Task: estimate the rev-vdW-DF2 result for the band of the Si-O stretch of O bonded to Ru and Si (the lower in wavenumber of 2 such; one mode per cell) at the reacting site after the step O-H* + O-Ru(EtCp)* → (O)2Ru* + EtCpH (earlier: Ru(EtCp)(dmpd) binds at O-H and loses dmpd as Hdmpd; dmpd = 2,4-dimethylpentadienyl) on amorphous SiO2 with 4.1 OH per nm² (1.5 nm² cell) (remark: not checked against measurements; one small patch, and a learned potential made the glass; the product may have lower forms).
Answer: infrared intensity (per cell, field normal to the surface) 17 km/mol